DFT results

r²SCAN+rVV10 predicts that Ge6SnTe8 (space group R-3) has a unit-cell edge length a of 9.741 angstrom, a lattice parameter c of 16.94 angstrom, a density ρ of 5.637 g/cm³, a mean nearest-neighbour distance of 2.733 angstrom, a shortest center-to-vertex distance in the Sn coordination polyhedron of 2.967 angstrom and a longest Sn bond length in the first coordination shell of 2.967 angstrom.
AM05 predicts that Sc2AlCo3 (space group R-3m) (with the lattice vectors of Sc2FeCo3) has a density of electronic states g(E) within roughly 0.2 eV on either side of the Fermi level of 1.249 states/eV per atom.
SCAN0 predicts that HHgOF (space group Pmn21) has a calculated minimum vertical band gap of 2.668 eV.
GAM gives KInS2 (space group Pna21) a calculated minimum vertical band gap of 2.343 eV.
DFT (PBEsol) predicts that Pb2Zn5S5Se2 (space group R3m) has an average electron effective mass of 0.80 m₀.
DFT-LDA predicts that TiVB2 (space group Pmc21) has a density of electronic states g(E) within roughly 0.2 eV on either side of the Fermi level of 0.439 states/eV per atom.
DFT (PBEsol) predicts that Cr2GeN (space group P63/mmc) (with the lattice vectors of Ti2GeN) has a density of electronic states g(E) within roughly 0.2 eV on either side of the Fermi level of 0.934 states/eV per atom, a degree of spin polarisation around E_F of -19.07 % and a maximum spin magnetic moment on a single atom of 0.845 μB.
DFT (PBEsol) predicts that KMgSbBr2Cl4 (space group C2) has a m_h* (harmonic average over directions) of 2.791 m₀.
PET-OMat-S (machine-learned potential) gives Au6ZnGa (space group Pmmm) (remark: doubtful: it relaxed to a cell whose proportions differ from the given one's by over 8%) an atomic volume of 17.3 Å^3/atom.
WC predicts that Ti2Fe3Al (space group P4/mmm) has a density of electronic states g(E) within roughly 0.2 eV on either side of the Fermi level of 0.952 states/eV per atom.
DFT (PBEsol) predicts that Ir2CoPdSi2 (space group P3m1) has a net spin moment of 0.12 μB/atom.
PBEsol+DMFT gives TiMnTe4 (space group C2/m) (biaxial ε_∥ = -1.6%, (100) plane) a largest screened d-shell local moment in the paramagnetic phase of 3.325 μB and a max. d-shell μ_inst of 3.521 μB.
SCAN predicts that TiNi4Au (space group F-43m) (remark: doubtful: it includes the strain energy of another functional's geometry) has a heat of formation of -0.35 eV per atom.
rSCAN gives LiN3 (space group R-3m) (remark: doubtful) a m_h* (harmonic average over directions) of 1.956 m₀.
DFT-LDA predicts that HgGeSe (space group Pmn21) (biaxial ε_∥ = +2.4%, (001) plane) has an atomic volume of 24.8 Å^3/atom.
r2SCAN meta-GGA predicts that RhCu4Al5 (space group C2/m) (biaxial ε_∥ = +1.5%, (010) plane) has a calculated band gap of 0.00 eV.